Crystal  Symmetry  Case  Theory  Interatomic distance of the most elongated Ga-As neighbor pair at 12.5% strain in tension [Å]  Interatomic distance of the most elongated Ga-As neighbor pair at 15% strain in tension [Å]  Interatomic distance of the most elongated Ga-As neighbor pair at 17.5% strain in tension [Å]  Interatomic distance of the most elongated Ga-As neighbor pair at 20% strain in tension [Å]  Interatomic distance of the most elongated Ga-As neighbor pair at 22.5% strain in tension [Å]  Interatomic distance of the most elongated Ga-As neighbor pair at 25% strain in tension [Å]
cubic GaAs (gallium arsenide)  F$\bar{4}$3m  in tension along [100], other stresses relaxed  DFT-r2SCAN  2.518  2.535  2.553  2.573  2.593  2.612